Simulation summary

Within ωB97M-V/SMD//B3LYP-D4, the aqueous Si-N bond-breaking etch reaction between two HF molecules and the Si(NH₂)(OH)₂-NHSiH₃ cluster model of SiN_x (1 M pre-complexed etchant, +3 explicit H2O, associative route) (remark: this method missed its lab check; no saddle was found, so a constrained structure stands in for it) is found to have a G(TS3, Si-N breaking) − ΣG(isolated reactants) at 25 °C of -26.8 kJ mol⁻¹.

the aqueous oxidation of the Ge-Si bond of Ge(SiH3)(OH)2-SiH3 (a cluster model of SiGe) by H2O2 (6 further explicit waters, etchant at 1 mol/L, multistep oxidation) was studied in ωB97M-V/SMD//B3LYP-D4 (remark: this method missed its lab check; no saddle was found, so a constrained structure stands in for it), where its G(TS3, Ge-Si breaking) − ΣG(isolated reactants) at 25 °C equals 44.9 kJ mol⁻¹.

the etch reaction of SiH₂(OH)-SiH₃ with NH₄⁺/F⁻ (silicon cluster model, Si-Si bond breaking, aqueous) (1 M pre-complexed etchant, +3 explicit H2O, associative route) was studied in r2SCAN-D4/SMD//B3LYP-D4 (remark: this method missed its lab check; in ωB97M-V/SMD it lies below a neighboring minimum, so is no barrier from that side), where its Gibbs free energy change at 25 °C from the isolated reactants to the third transition state (transfer of hydrogen) equals 35.3 kJ mol⁻¹.

the aqueous cleavage of the Si-O bond of Si(OSiH3)F2-OSiH3 (a cluster model of SiO2) by water (helped by H3PO4) (3 further explicit waters, etchant at 1 mol/L, associative path) was studied in ωB97M-V/C-PCM//B3LYP-D4 (remark: this method missed its lab check), where its Gibbs free energy change at 25 °C from the isolated reactants to the third transition state (transfer of hydrogen) equals 45.4 kJ mol⁻¹ and its Gibbs energy ΔG at 25 °C of the third intermediate (an adduct) referenced to infinitely separated reactants equals 43.1 kJ mol⁻¹.

Within PBE0-D3(BJ)/SMD//B3LYP-D4, the aqueous cleavage of the Ge-N bond of GeF3-NH2 (a cluster model of the oxidised surface of a nitride of Ge) by H2O2 (keeping its O-O bond) (3 further explicit waters, etchant at 1 mol/L, associative path) (remark: this method missed its lab check; in ωB97M-V/SMD it lies below a neighboring minimum, so is no barrier from that side) is found to have a Gibbs free energy change at 25 °C from the isolated reactants to the third transition state (transfer of hydrogen) of -6.3 kJ mol⁻¹.

Within LC-ωPBE-D3(BJ)/SMD//B3LYP-D4, the aqueous cleavage of the Ge-Ge bond of Ge(OH)2F-GeH3 (a cluster model of germanium) by HF (3 further explicit waters, etchant at 1 mol/L, associative path) (remark: this method missed its lab check; in ωB97M-V/SMD it lies below a neighboring minimum, so is no barrier from that side) is found to have a Gibbs free energy of TS3 (2 H transfers) relative to the separated reactants at 25 °C of 176.0 kJ mol⁻¹.

the rupture of the Si–N bond of SiF₃-NHSiH₃ (a molecular model of silicon nitride) by the HF₂⁻ anion together with the NH₄⁺ cation in water (1 M pre-complexed etchant, +3 explicit H2O, associative route) was studied in ωB97M-V/SMD//B3LYP-D4 (remark: this method missed its lab check; in ωB97M-V/SMD it lies below a neighboring minimum, so is no barrier from that side), where its Gibbs free energy of TS3 (Si-O bond formation) relative to the separated reactants at 25 °C equals -10.0 kJ mol⁻¹.